Task: estimate the GFN1-xTB (tight binding) result for TiSi₃C₄ [Pmm2, orthorhombic].
Answer: bulk modulus K 182 GPa

Q: What does GGA-PBEsol give for ZnMgLi₂As₂ [P-4m2, tetragonal]?
A: The bulk modulus K is 42 GPa.

Q: What does GGA-PBEsol give for HfMgN₂ [R-3m, rhombohedral]?
A: The bulk modulus K is 197 GPa.

Task: estimate the r²SCAN result for RuNbTa₂ [Fm-3m, cubic].
Answer: bulk modulus K 234 GPa

Task: estimate the PET-OMat-S (machine-learned potential) result for Au₄LaCa [Imm2, orthorhombic].
Answer: bulk modulus K 67 GPa

Task: estimate the GGA-PBEsol result for NaRbCsP [P6₃mc, hexagonal].
Answer: bulk modulus K 12 GPa

Q: What does HSE give for TiCu₂As₂ [P-3m1, trigonal]?
A: The bulk modulus K is 115 GPa.

Task: estimate the GGA-PBEsol result for AlIr₂MnY [I-4m2, tetragonal] (remark: not the ground state).
Answer: bulk modulus K 146 GPa

Task: estimate the GGA-PBEsol result for HgSr₂Ge [Fm-3m, cubic].
Answer: bulk modulus K 38 GPa

Task: estimate the LDA result for In6P2AsSb3 [P3m1].
Answer: bulk modulus K 54 GPa

Q: What does PET-OMAD-S (machine-learned potential) give for BaCa2Bi2 [P-3m1]?
A: The bulk modulus K is 27 GPa.

Q: What does GGA-PBEsol give for TiVWC₃ [P-6, hexagonal]?
A: The bulk modulus K is 295 GPa.